Computed values

r2SCAN ΔSCF on r2SCAN+rVV10 geometries predicts that a surface Rh atom (bonded to H and 9 Rh, and to C of the adsorbate; 0.1 Å above the adsorbate-free surface's top heavy atom) beside the adsorbed product of the step OMe* → O* + CH3* (earlier: OMe is adsorbed alone) on bare Rh(111) surface (1.01 nm⁻² coverage) (remark: the product may have lower forms) has a Rh 3d5/2 core-level binding energy (CLBE, Fermi-level reference, aligned to one measured peak) of 306.92 eV, a Rh 3d5/2 binding energy shift relative to the substrate peak of -0.30 eV, an initial-state term of ΔE_B(Rh 3d5/2) relative to the substrate line of -0.37 eV and a final-state relaxation term in BE(Rh 3d5/2) − BE(substrate Rh 3d5/2) of 0.07 eV.